triclinic ordered In0.5Ga0.5As [P1], cadmium incorporated on the indium sublattice (site 2 of 3), 1 out of 6 / DFT-PBEsol / cell parameter a: 4.134 Å / lattice parameter b: 7.181 Å / unit-cell edge length c: 11.06 Å / mean dopant-site bond length (CN = 4): 2.589 Å / ΔV/V (per-atom volumes): -0.626 %
orthorhombic MnCrAl2O4Cl4 [Fmm2] / rVV10 / cell parameter a: 6.510 Å / lattice parameter b: 7.431 Å / unit-cell edge length c: 15.56 Å / volumetric mass density: 3.236 g/cc / mean NN distance: 2.049 Å / average interlayer spacing: 7.780 Å
hexagonal NbSnS2 [P6_3/mmc], oxygen incorporated on the sulfur sublattice, 25% O doping / DFT-r2SCAN / cell parameter a: 3.258 Å / unit-cell edge length c: 16.69 Å / mean dopant-site bond length (CN = 3): 2.221 Å / ΔV/V (per-atom volumes): -8.758 %
TaNbO5 [Pmc21] / DFT-r2SCAN / cell parameter a: 3.788 Å / lattice parameter b: 7.344 Å / unit-cell edge length c: 6.221 Å / volumetric mass density: 6.790 g/cc / mean interatomic distance between niobium and its 6 nearest neighbouring atoms: 1.993 Å
YNi2Si2 [I4/mmm], Al substituting for Si, 1 in 10 / DFT-PBEsol / cell parameter a: 3.941 Å / unit-cell edge length c: 9.482 Å / mean dopant-site bond length (CN = 5): 2.380 Å / ΔV/V (per-atom volumes): 1.194 %
Hf3Ti2N5 [C2/m] / DFT-PBE / cell parameter a: 10.42 Å / lattice parameter b: 3.150 Å / unit-cell edge length c: 7.695 Å
trigonal AlBN2 [P3m1], silicon incorporated on the boron sublattice (site 1 of 4), 25% Si doping / DFT-r2SCAN / cell parameter a: 2.880 Å / unit-cell edge length c: 19.25 Å / mean dopant-site bond length (CN = 4): 1.873 Å / ΔV/V (per-atom volumes): 5.859 %
Ga2InP2As [Imm2] / DFT-PBEsol / cell parameter a: 3.978 Å / lattice parameter b: 12.01 Å / unit-cell edge length c: 5.664 Å / volumetric mass density: 4.801 g/cc / mean NN distance: 2.403 Å / shortest interatomic distance: 2.357 Å
trigonal ordered W0.5Mo0.5S0.5Se1.5 [P3m1], nitrogen incorporated on the sulfur sublattice, 1 out of 4 / PBE+D3(BJ) / cell parameter a: 3.235 Å / unit-cell edge length c: 12.53 Å / mean dopant-site bond length (CN = 3): 2.004 Å / ΔV/V (per-atom volumes): -1.206 %
rhombohedral Hg2PI [R3m], selenium incorporated on the phosphorus sublattice, 14.3% Se doping / DFT-PBE / cell parameter a: 4.487 Å / unit-cell edge length c: 23.95 Å / mean dopant-site bond length (CN = 4): 2.806 Å / ΔV/V (per-atom volumes): 1.583 %
Te-I, substitutional antimony impurity, 3.7% Sb doping / r²SCAN+D3(BJ) / cell parameter a: 4.533 Å / unit-cell edge length c: 5.938 Å / mean dopant-site bond length (CN = 2): 2.896 Å / ΔV/V (per-atom volumes): 2.725 %
monoclinic ordered Hf1.5Zr1.5N2O3 [Cm], carbon incorporated on the nitrogen sublattice (site 4 of 4), 12.5% C doping / DFT-PBE / cell parameter a: 10.58 Å / lattice parameter b: 4.083 Å / unit-cell edge length c: 10.63 Å / mean dopant-site bond length (CN = 4): 2.180 Å / ΔV/V (per-atom volumes): 0.621 %
rhombohedral Ag2Mg2CO [R3m], ε_biaxial = -0.8%, strain plane (0001) in the ordered-cell basis / DFT-PBEsol / cell parameter a: 3.186 Å / unit-cell edge length c: 30.09 Å
rhombohedral HfZrCN [R3m] / DFT-PBE / cell parameter a: 3.271 Å / unit-cell edge length c: 16.04 Å
Si3C2Ge [Pm], Sn substituting for Ge (site 1 of 2), 1 in 4 / DFT-PBE / cell parameter a: 6.312 Å / lattice parameter b: 3.233 Å / unit-cell edge length c: 8.211 Å / mean dopant-site bond length (CN = 4): 2.481 Å / ΔV/V (per-atom volumes): 3.667 %
trigonal Ba3P [P-31m], potassium incorporated on the barium sublattice, 1 out of 18 / DFT-r2SCAN / cell parameter a: 8.212 Å / unit-cell edge length c: 8.118 Å / mean dopant-site bond length (CN = 2): 3.360 Å / ΔV/V (per-atom volumes): 0.318 %
orthorhombic ordered YSc0.5In0.5N2 [Pmmm] / DFT-PBE / cell parameter a: 3.390 Å / lattice parameter b: 4.755 Å / unit-cell edge length c: 6.759 Å
LaNi2SnSi [I4mm], As substituting for Si, 1 in 5 / DFT-PBE / cell parameter a: 4.288 Å / unit-cell edge length c: 10.25 Å / mean dopant-site bond length (CN = 4): 2.445 Å / ΔV/V (per-atom volumes): 0.495 %
rhombohedral LiAgCl2 [R-3m] / DFT-PBEsol / cell parameter a: 3.663 Å / unit-cell edge length c: 21.92 Å
triclinic ordered HfSnSe1.5S2.5 [P1], arsenic incorporated on the sulfur sublattice (site 1 of 5), 1 out of 10 / PBE+D3(BJ) / cell parameter a: 3.699 Å / lattice parameter b: 6.400 Å / unit-cell edge length c: 12.27 Å / mean dopant-site bond length (CN = 3): 2.669 Å / ΔV/V (per-atom volumes): -1.563 %
rock-salt MgSe, iodine incorporated on the selenium sublattice, 1 out of 27 / DFT-PBE / cell parameter a: 5.544 Å / mean dopant-site bond length (CN = 6): 2.996 Å / ΔV/V (per-atom volumes): 1.931 %
rhombohedral NaInSe2 [R-3m], titanium incorporated on the indium sublattice, 14.3% Ti doping / DFT-PBEsol / cell parameter a: 3.957 Å / unit-cell edge length c: 20.78 Å / mean dopant-site bond length (CN = 6): 2.621 Å / ΔV/V (per-atom volumes): -1.370 %
W2MoSi6 [C222] / DFT-PBE / cell parameter a: 4.613 Å / lattice parameter b: 7.998 Å / unit-cell edge length c: 6.633 Å / volumetric mass density: 8.579 g/cc / mean NN distance: 2.573 Å / mean interatomic distance between silicon and its 10 nearest neighbouring atoms: 2.630 Å
ordered WSe0.5Te1.5, two-dimensional structure / DFT-PBEsol / cell parameter a: 3.391 Å / lattice parameter b: 6.095 Å / mean NN distance: 2.674 Å / thickness t measured between outermost atomic centres: 4.166 Å / mean interatomic distance between tungsten and its 8 nearest neighbouring atoms: 2.733 Å